Compound & Case & Method & Remark & Result \\
\hline
α-quartz SiO$_2$ & substitutional zirconium impurity at the silicon site complexed with an oxygen self-interstitial, charge -1, spin 1/2, about C1 symmetry, nucleus: O with 2 Si at 1.59 to 1.62 Å, 2.57 Å from the atom with the most spin & HSE06 hybrid DFT & - & atomic p spin population ρ$_p$ (PAW sphere) 0.013 electrons \\
hydroxylated monoclinic HfO2(001), with 7.6 bridging OH per nm² & Ti atom (in C9H21O3Ti; bonded to 3 O, and to 3 O of the surface) of the adsorbed product of the step O-H* + Ti(OiPr)4 → O-Ti(OiPr)3* + iPrOH, coverage 0.95 per nm² & r2SCAN on r2SCAN+rVV10 geometries & the product may have lower forms & Q$_{Bader}$ of Ti (ground state) 2.30 e; Bader charge on Ti in the core-hole state, including the charge of the hole 2.08 e; increase in the adsorbate's Bader electron population with the core hole (an overestimate of the charge transfer) 0.44 \\
amorphous In-Zn oxide (In:Zn = 5:1) & O atom (bonded to 4 In; 3.47 Å from the defect) at an O vacancy holding one H (charge +1; as H on metal; the missing O was bonded to 2 In and 1 Zn; nearest metals Zn at 1.9 Å, In at 2.2 Å, In at 2.5 Å, Zn at 3.2 Å and In at 3.2 Å) & r2SCAN meta-GGA & such values missed their lab check; a learned potential made the glass & C_Q(¹⁷O) 3.54 MHz; EFG asymmetry parameter η 0.28 \\
partially F-terminated AlN(0001) (three F to every four top Al atoms) & reacted SiH2Cl2 (split into ClH2Si (on Al and F) and Cl (on Al)), at a coverage of 1.00/nm² & r2SCAN on r2SCAN+rVV10 geometries & the slab has an unscreened polarization field; other products may be lower & ΔVL on adsorption with respect to the adsorbate-free substrate -0.02 eV \\